DFT results

According to PBE, ordered WGe0.5Si1.5 (010) in #38 (6.9 Å slab) (remark: doubtful: it includes the strain energy of another functional's geometry) has a surface energy per unit area of 2.08 J/m2.
At the PBE level, the (001) surface of PtSn4 in Ccce (13.1 Å film) shows a surface energy per unit area of 0.59 J/m2.
At the r2SCAN level, cuprite Cu2O (111) (7.3 Å slab) shows a surface energy per unit area of 0.99 J/m2.
At the PBEsol level, CuGaAl (110) in #216 (12.2 Å slab) shows a surface energy per unit area of 1.26 J/m2.
According to PBE, R-Nb2O5 (100) (6.5 Å slab) has a surface energy per unit area of 0.62 J/m2.
At the PET-OMat-S (machine-learned potential) level, ordered Ga0.5Al0.5As (010) in #8 (10.1 Å slab) shows a surface energy per unit area of 0.64 J/m2.
At the r2SCAN level, ordered Hf0.5Ti0.5N (110) in #123 (8.7 Å slab) (remark: doubtful: it includes the strain energy of another functional's geometry) shows a surface energy per unit area of 1.54 J/m2.
According to PET-OMAD-S (machine-learned potential), ordered Sc0.8In0.2N (001) in #87 (6.8 Å slab) has a surface energy per unit area of 1.19 J/m2.